Calculated properties

At the r²SCAN level, Cu₅ScO₄ (space group Immm, orthorhombic) shows a magnetization M of 0.00 Bohr magnetons per atom.
According to r2SCAN+U, ScCrF₅ (space group P2₁/m, monoclinic) (remark: the magnetic order is undecided) has a magnetization M of 0.57 Bohr magnetons per atom.
At the r²SCAN level, HfAl3Si (space group Pbcm) shows a magnetization M of 0.00 Bohr magnetons per atom.
According to r2SCAN+rVV10, GeSbBr₈ (space group P-1, triclinic) has a magnetization M of 0.00 Bohr magnetons per atom.
According to r2SCANh, MgAl₂Se₄ (space group Pm, monoclinic) has a magnetization M of 0.00 Bohr magnetons per atom.
At the r²SCAN level, rutile FeO₂ shows a magnetization M of 0.67 Bohr magnetons per atom.
At the r2SCANh level, PrY₃H₆ (space group R-3m, rhombohedral) (remark: 4f moments left out; the magnetic order is undecided) shows a magnetization M of 0.04 Bohr magnetons per atom.
At the r2SCAN+rVV10 level, ScMg₃TiSb₄ (space group P6₃/mmc, hexagonal) shows a magnetization M of 0.00 Bohr magnetons per atom.